## trigonal Hf3SSe3Te2 (P3m1, No. 156)
r²SCAN+rVV10 results
ρ: 7.371 g/cm^3
mean nearest-neighbour distance: 2.687 Å
lattice constant a: 3.797 Å
unit-cell parameter c: 19.11 Å
average Hf-site bond length (6 nearest neighbors): 2.719 Å

## rhombohedral Sr2MgZn (R3m, No. 160)
PBEsol results
formation energy from the elements: -0.03 eV atom⁻¹

## orthorhombic Cs2CdSe2 (Ibam, No. 72)
r²SCAN+D3(BJ)-ATM results
remark: doubtful
hole conductivity effective mass (directional harmonic mean): 1.612 m₀

## monoclinic BeSnPAs (Cc, No. 9)
PBEsol results
computed band gap: 0.61 eV

## monoclinic LaSc3Se4O4 (C2, No. 5)
r²SCAN results
ρ: 5.335 g/cm^3
mean nearest-neighbour distance: 2.222 Å
lattice constant a: 5.684 Å
lattice parameter b: 12.52 Å
unit-cell parameter c: 5.719 Å
lattice angle β of the conventional cell: 90.29 degrees

## orthorhombic W2SiGe (Pmmm, No. 47), lattice parameters set to Ti2SiGe values
BEEF-vdW results
density of states N(E) averaged over approximately EF ± 0.2 eV: 0.791 states/eV per atom
Fermi-surface average of vF: 5.118 10⁵ m/s
free-carrier plasma energy averaged over all directions: 7.693 eV
orientationally averaged ρλ figure of merit: 5.733 10⁻¹⁶ Ω m²

## cadmium germanium phosphide chalcopyrite
LDA results
remark: without LO-TO splitting
top zone-centre optical mode: 384 cm⁻¹

## tetragonal BaCa2Ag (P4/mmm, No. 123)
r²SCAN+SOC results
formation energy from the elements: -0.11 eV atom⁻¹

## tetragonal NbN (niobium nitride) (I4_1md, No. 109)
PBEsol on HSE06 bands with spin–orbit coupling results
orientation-averaged mobility of holes at room temperature: 4627 cm² V⁻¹ s⁻¹
hole mobility within the (001) plane at room temperature: 5610 cm² V⁻¹ s⁻¹
μh along c at room temperature: 2661 cm² V⁻¹ s⁻¹
hole mobility at room temperature averaged over directions in the strained plane: 5610 cm² V⁻¹ s⁻¹
hole mobility perpendicular to the strained plane at room temperature: 2661 cm² V⁻¹ s⁻¹

## trigonal CrNiSe2 (P-31m, No. 162), lattice parameters set to TiCrSe2 values
PBEsol results
softest optical mode frequency at q = 0 (negative if unstable): 33.19 cm⁻¹

## orthorhombic MgPb2SSe2 (Cmc2_1, No. 36)
PBEsol results
remark: doubtful
average electronic part of the relative permittivity: 13.70
isotropically averaged refractive index n(λ → ∞): 3.701

## MgHg4STe4 (I-4m2)
HSE06 results
formation energy from the elements: -0.41 eV atom⁻¹